Task: estimate the PBEsol ΔSCF on r²SCAN+rVV10 geometries result for a surface Si atom (bonded to 2 O and C, and to O of the adsorbate; 1.5 Å below the adsorbate-free surface's top heavy atom) beside adsorbed atomic O on amorphous SiO2 with a surface Si-CH3 density of 4.1 nm⁻² (coverage = 0.69/nm2) (remark: its lab check passed, but had no case like this; one small patch, and a learned potential made the glass; at best metastable, as a reacted form is lower; a bond of the surface opens).
Answer: Si 2p3/2 XPS peak position on a binding-energy scale zeroed at the adsorbate-free surface's vacuum level and calibrated with one measured line 107.20 eV and Si 2p3/2 relative binding energy (substrate line set to zero) -0.63 eV